First-principles data

| crystal | space group | theory | cell volume per atom [Å³ per atom] |
|---|---|---|---|
| Al3Co4Ag | P3m1 | DFT (PBEsol) | 12.7 |